When Ba-Ta co-doped m-Hf0.5Zr0.5O2 (P21/c), 3.12 cat% Ba and 6.25 cat% Ta (zero pressure, one Zr15Hf14Ta2BaO64 SQS) is calculated with r2SCAN+rVV10, the density is 8.025 g/cm³ and the effective polar phonon frequency is 335 cm-1. We ran r2SCAN+rVV10 on polar orthorhombic Hf0.5Zr0.5O2 (space group Pca2_1) with 12.5% of the cations replaced by Sc and 6.25% by Mo (zero pressure, one Hf13Zr13Sc4Mo2O64 SQS) and found that its density is 7.629 g/cm³ and its effective polar phonon frequency is 303 cm-1. We ran DFT-PBEsol on amorphous Ru35Zr65 (melt-quenched) (remark: not fully relaxed; a learned potential made the glass) and found that its density is 8.15 g/cm³. When randomly placed Nb atoms on Ti sites in orthorhombic TiSi2 (titanium disilicide) (No. 70) (9% of Ti sites, equivalent to 2.9 per 100 total lattice sites) is calculated with DFT-PBEsol, the density is 4.31 g/cm³ and the volume change from the perfect crystal with as many sites (uncertain by 0.5 points or more) is 0.5 %.